First-principles data

## otherwise clean Si0.5Ge0.5(001)-2×1, strained to the lattice of Si (−2.0%), reaction AsH2* → AsH* + H* (decomposition of an adsorbed fragment; the group's H moves to a surface Si atom that is two bonds from its site, and its As atom bonds to a surface Ge atom that is two bonds from its site) at the two atoms of one dimer (Si-AsH2 and Si-H), 2.36 nm² cell
HSE06-D3(BJ)//r2SCAN+rVV10 results
remark: r2SCAN+rVV10 missed its lab check on barriers; a state with two lone dangling bonds may have a lower, spin-polarized form; its electronic state is in doubt; one random arrangement of the alloy; the reference surface relaxed to a lower form
barrier for the reverse reaction: 0.91 eV

## monoclinic zirconium oxide, N–Ti defect pair (N_O–Ti_Zr), charge 0, spin 1/2, on the O site with 3 Zr at a mean 2.09 Å, about C1 symmetry, nucleus: O with 1 Ti at 1.86 Å and 2 Zr at 2.15 to 2.22 Å, 2.66 Å from the atom with the most spin
r2SCAN on HSE06 geometries results
remark: this charge is never the stable one; in a test radical the isotropic part was over 25% off the all-electron value
¹⁷O Fermi contact term: -16.2 MHz
¹⁷O dipolar hyperfine coupling T (A∥ = a_iso + 2T): -10.2 MHz

## polar Pca2₁ phase of ZrO2 with 12.5 cat.% Sc and compensating vacancies on 3.12% of O sites, one Zr28Sc4O62 quasi-random supercell as a single-domain (111) film, equibiaxial strain of 0%, Voigt axes set with 1 on the long axis and 3 on the polarization vector counted from the fluorite structure
r2SCAN results
remark: not checked against measurements; the polar phase is strongly distorted
elastic constant C11: 308 GPa
elastic constant C22: 381 GPa
elastic constant C33: 393 GPa
elastic constant C23: 128 GPa
elastic constant C13: 95 GPa
elastic constant C12: 126 GPa

## TiC (Fm-3m), Cl trapped at a vacancy of Ti, Cl next to 5 Ti and 6 C, host C displaced off the lattice sites
PBEsol on rescaled r2SCAN geometries results
remark: not checked against measurements; the lowest interstitial has a host atom off its site, which may take a high barrier to reach; the lone vacancy reconstructs, with host C displaced off the lattice sites
binding energy E_b between the vacancy and the Cl interstitial (zero-point vibrations omitted, positive if binding is favourable): 3.86 eV
Cl–vacancy binding energy (relative to interstitial Cl, positive for attraction, with r2SCAN ZPE correction): 3.86 eV

## clean GaN(10-10) surface, ordered monolayer of the thiol C11H25NS (R-SH → RS* + H*, R = 11-aminoundecyl, H* on a surface anion), grafting density 4.06 molecules/nm², 2 per simulation cell
r2SCAN+rVV10 on rev-vdW-DF2 geometries results
remark: this kind of calculation missed its lab check; such changes were mostly too negative
vacuum level shift ΔE_vac on coating, excluding band bending: -0.98 eV

## amorphous MgAl2O4 network, reaction Mg-O + HF → Mg-F + H-O of one molecule with one Mg-O bond, at one 2.12 Å bond picked for a low product, with the attacked Mg bonded to 5 O, and the leaving O to 1 Al and 3 Mg at angles of 83°, 88° and 128° to the bond, before the molecule comes
r2SCAN+rVV10 results
remark: a learned potential made the glass
atoms-in-molecules (AIM) charge on the Mg undergoing attack: 1.70 e
Bader charge on the leaving O atom: -1.65 e

## antipolar Pbca-Hf0.5Zr0.5O2 with 3.12% O-site vacancies that are not charge-compensated, in-plane lattice fixed to the polar phase's (111) plane at 0% biaxial strain, most stable orientation of this phase, one Hf16Zr16O62 special quasirandom structure
r2SCAN+rVV10 results
remark: not checked against measurements
min(a_pc, b_pc, c_pc): 5.027 Å
intermediate edge length of the pseudocubic cell: 5.045 Å
longest pseudocubic lattice parameter: 5.241 Å

## monoclinic HfO2(-111) hydroxylated to 2.3 bridged and 2.3 terminal OH groups/nm², surface O atom (bonded to 2 Hf, and to Al of the adsorbate; 0.7 Å below the adsorbate-free surface's top heavy atom) beside the adsorbed product of the step O-H* + O-AlMe(OiPr)* → (O)2Al(OiPr)* + CH4 (earlier: AlMe2(OiPr) monomer binds at O-H and loses Me as CH4), areal coverage of 0.76 per square nanometer
r2SCAN on r2SCAN+rVV10 geometries results
remark: the product may have lower forms
ground-state QTAIM charge of O: -1.42 e
O Bader charge (core-hole state, incl. hole charge): -0.83 e

## amorphous In-Ga-Zn-O (In:Ga:Zn = 10:1:1), O atom (neighbours Ga at 1.86 Å (which has 4 O), In at 2.18 Å (5 O), In at 2.41 Å (5 O), In at 2.42 Å (6 O); 2.45 Å from the defect) at interstitial H (charge -1; as H on metal; nearest metals In at 1.9 Å, In at 2.1 Å, Ga at 2.3 Å, Ga at 2.6 Å and In at 2.8 Å)
r2SCAN results
remark: such values missed their lab check; a learned potential made the glass; usually not the lowest form at this charge
¹⁷O QCC (C_Q): 3.70 MHz
asymmetry parameter of the nuclear quadrupole interaction: 0.62

## zinc-blende gallium(III) arsenide (F-43m, no. 216), Be–vacancy defect pair (Be_Ga–V_As), charge 0, atom: Be with 3 As at 2.21 Å, part of the defect
r2SCAN ΔSCF results
remark: such values missed their lab check, which had only other elements; one k-point can split like atoms by about 0.3 eV; functionals differ on Be's initial-state shifts
initial-state Be 1s binding-energy shift with respect to the Be_Ga defect with charge -1: 0.54 eV
final-state component of the Be 1s CLS (vs. Be_Ga with q = -1): 0.19 eV

## SiH3N(CH3)2* → N(CH3)2* + SiH3* on I-precovered, Si-terminated TaSi2(10-12) (6.5 I/nm²), slab cell with a surface area of 1.53 nm²
r2SCAN+rVV10//rev-vdW-DF2 results
remark: the same calculation in rev-vdW-DF2 missed its lab check on clean surfaces' barriers; the surface itself rearranges; the layer rearranges into a higher form than its reference, and a lower one may exist; the search may have missed a lower arrangement of the layer; it binds differently on the clean surface
transition-state destabilisation relative to the clean surface, both energies referenced to the gas (positive = less stable): 4.10 eV

## interstitial H in amorphous In-Sn-Zn oxide (In:Sn:Zn = 1:1:1), 150-atom sample no. 6, Fermi level at the conduction band minimum, against ½H2
HISS results
remark: a learned potential made the glass; the activation energy is too high, to judge by measurements on In-Ga-Zn oxides
ΔE_f(min) + ΔE_m(long-range) for charge state +1: 0.38 eV